DFT results

DFT-r2SCAN gives SrLa2H4O2 (I4/mmm) a me* of 1.76 m0.
DFT-r2SCAN predicts that layered LiNbO2 has a me* of 2.71 m0.
HSE06 with spin-orbit coupling where it matters predicts that MgGe2As2S2 (P-3m1, No. 164) has a me* of 0.31 m0.
DFT-r2SCAN predicts that SrPb2S3 (P-3m1, No. 164) has a me* of 0.30 m0.
HSE06 with spin-orbit coupling where it matters gives ZnGe4S5 (P3m1, No. 156) (carriers: electrons) a me* of 0.42 m0.
r2SCAN+rVV10 gives Tl2SeBr4Cl2 (I4/mmm, No. 139) a me* of 0.41 m0.
r2SCAN+rVV10 gives InSBr (Pmmn, No. 59) a me* of 0.54 m0.
DFT-r2SCAN gives InTe (R-3m, No. 166) a me* of 0.15 m0. As measured, InTe (tetragonal, I4/mcm) has an electron mass of 0.09 m_e.
DFT-r2SCAN gives Li3AuSe2 (Ibam) a me* of 0.46 m0.
DFT-r2SCAN predicts that Si2H (R-3m) has a me* of 0.32 m0.
DFT-r2SCAN predicts that InGeTe3 (R-3, No. 148) has a me* of 0.14 m0.
r2SCAN+rVV10 predicts that Ag2SrSiSe4 (I222, No. 23) has a me* of 0.23 m0.